Computed values

Calculations on a Si dangling bond back-bonded to three O atoms near the Si(001)/SiO₂ interface, model 2 (2.6 Å into the amorphous SiO2 from interface 1, total charge 0, reaction: Si-H → bare Si + H on a nearby anion) with HISS + transition-state theory with a kT/h prefactor (remark: one path at one site in one model; the same calculation in HSE06 missed its lab check) yield a lg(kf/s⁻¹), ZPE-corrected, at 125 °C of -35.6 and a lg(kf/s⁻¹), ZPE-corrected, at 400 °C of -15.6.
With RPBE-D3//r2SCAN+rVV10, we obtain for SiMe3(NHSiMe3) adsorbed on bare α-MoO3(010) (coverage 0.77 per nm², intact) (remark: not checked against measurements; the gap nearly closes, so it's sensitive to the cell and method) an energy of adsorption, negative when adsorption is favorable of -0.55 eV.